Calculated properties

[DFT-r2SCAN] low-density a-InGaZnO₄ model with ρ = 5.24 g·cm⁻³, O atom (neighbours Zn at 1.95 Å (which has 4 O), Zn at 2.06 Å (4 O), In at 2.13 Å (5 O), In at 2.26 Å (4 O); 3.2 Å from the defect) at an O vacancy holding one H (charge 0; as H on metal; the missing O was bonded to 2 In and 1 Ga; nearest metals Ga at 2.0 Å, In at 2.3 Å, In at 2.9 Å, Ga at 3.0 Å and In at 3.5 Å) (remark: a learned potential made the glass; it may ionize in a larger cell; this form is never the stable one in HSE06): s contribution to the local spin moment in the PAW sphere = 0.011 electrons, l = 1 projected spin population in the atom's PAW augmentation sphere = 0.045 electrons
[HSE06 on r2SCAN geometries] amorphous Ga-Zn oxide (Ga:Zn = 1:1), Zn atom (neighbours O at 1.92, 1.98, 2.05 and 2.17 Å; nearest metal Ga at 2.82 Å; 2.34 Å from the defect) at an O vacancy with one H 2.5 Å away (charge 0; as H on metal; the missing O was bonded to 1 Ga and 2 Zn; the metals nearest to the vacant site are Ga at 1.6 Å, Zn at 1.7 Å, Zn at 2.3 Å, Ga at 3.2 Å and Ga at 3.4 Å) (remark: a learned potential made the glass; this form is never the stable one in HSE06): s contribution to the local spin moment in the PAW sphere = -0.001 electrons, l = 1 projected spin population in the atom's PAW augmentation sphere = 0.001 electrons, d-orbital spin population in the atom's PAW sphere = 0.003 electrons
[HSE06 on r2SCAN geometries] amorphous In-Ga-Zn-O (In:Ga:Zn = 4:2:3), O atom (neighbours Zn at 2.00 Å (which has 3 O), Zn at 2.10 Å (4 O), In at 2.12 Å (3 O), In at 2.21 Å (6 O); 2.72 Å from the defect) at an O vacancy holding one H (charge 0; as H on metal; the missing O was bonded to 2 In and 2 Zn; nearest metals In at 1.9 Å, Zn at 2.2 Å, In at 2.3 Å, Zn at 2.3 Å and In at 3.3 Å) (remark: a learned potential made the glass; this form is never the stable one in HSE06): s contribution to the local spin moment in the PAW sphere = 0.004 electrons, l = 1 projected spin population in the atom's PAW augmentation sphere = 0.038 electrons
[DFT-r2SCAN] amorphous In-Ga-Zn-O (In:Ga:Zn = 2:3:1), O atom (neighbours Ga at 1.82 Å (which has 4 O), Ga at 1.83 Å (3 O), In at 2.22 Å (6 O); 4.03 Å from the defect) at an O vacancy holding one H (charge 0; as H on metal; the missing O was bonded to 3 In; nearest metals In at 2.0 Å, In at 2.1 Å, Ga at 2.4 Å, In at 2.6 Å and Ga at 3.1 Å) (remark: a learned potential made the glass; it may ionize in a larger cell; this form is never the stable one in HSE06): s contribution to the local spin moment in the PAW sphere = 0.005 electrons, l = 1 projected spin population in the atom's PAW augmentation sphere = 0.060 electrons
[HSE06 on r2SCAN geometries] indium zinc oxide (amorphous, 2 In per 1 Zn), O atom (neighbours Zn at 1.92 Å (which has 3 O), In at 2.14 Å (6 O), In at 2.16 Å (4 O), Zn at 2.16 Å (4 O); 2.55 Å from the defect) at an O vacancy with one H 2.6 Å away (charge 0; as H on metal; the missing O was bonded to 3 In and 1 Zn; the metals nearest to the vacant site are In at 1.8 Å, Zn at 1.9 Å, In at 2.2 Å, In at 2.7 Å and In at 3.4 Å) (remark: a learned potential made the glass; the structure isn't a minimum in HSE06; it may ionize in a larger cell; this form is never the stable one in HSE06): s contribution to the local spin moment in the PAW sphere = 0.005 electrons, l = 1 projected spin population in the atom's PAW augmentation sphere = 0.043 electrons
[HSE06 on r2SCAN geometries] amorphous Ga-Zn oxide (Ga:Zn = 1:2), Zn atom (neighbours O at 1.90, 1.93 and 1.99 Å; H at 1.71 Å; nearest metal Zn at 2.90 Å; 1.71 Å from the defect) at an O vacancy holding one H (charge 0; as H on metal; the missing O was bonded to 1 Ga and 2 Zn; nearest metals Zn at 1.7 Å, Ga at 1.9 Å, Zn at 2.3 Å, Zn at 3.2 Å and Zn at 3.4 Å) (remark: a learned potential made the glass; it may ionize in a larger cell; this form is never the stable one in HSE06): s contribution to the local spin moment in the PAW sphere = 0.010 electrons, l = 1 projected spin population in the atom's PAW augmentation sphere = 0.014 electrons, d-orbital spin population in the atom's PAW sphere = 0.006 electrons
[DFT-r2SCAN] amorphous Ga-Zn oxide (Ga:Zn = 5:1), Ga atom (neighbours O at 1.83, 1.85 and 1.87 Å; H at 1.61 Å; nearest metal Ga at 3.09 Å; 1.61 Å from the defect) at an O vacancy holding one H (charge 0; as H on metal; the missing O was bonded to 3 Ga; nearest metals Ga at 2.0 Å, Ga at 2.0 Å, Ga at 2.1 Å, Ga at 3.2 Å and Ga at 3.4 Å) (remark: a learned potential made the glass; it may ionize in a larger cell; this form is never the stable one in HSE06): s contribution to the local spin moment in the PAW sphere = 0.012 electrons, l = 1 projected spin population in the atom's PAW augmentation sphere = 0.012 electrons, d-orbital spin population in the atom's PAW sphere = 0.002 electrons
[LAK on r2SCAN geometries] gallium zinc oxide (amorphous, 2 Ga per 1 Zn), Ga atom (neighbours O at 1.83, 1.86, 1.87 and 1.88 Å; nearest metal Zn at 3.02 Å; 4.62 Å from the defect) at an O vacancy (charge +1; the missing O was bonded to 2 Ga and 1 Zn; nearest metals Ga at 1.9 Å, Zn at 2.5 Å, Zn at 2.9 Å, Ga at 3.2 Å and Ga at 3.5 Å) (remark: a learned potential made the glass; this form is never the stable one in HSE06): s contribution to the local spin moment in the PAW sphere = 0.012 electrons, l = 1 projected spin population in the atom's PAW augmentation sphere = 0.011 electrons, d-orbital spin population in the atom's PAW sphere = 0.001 electrons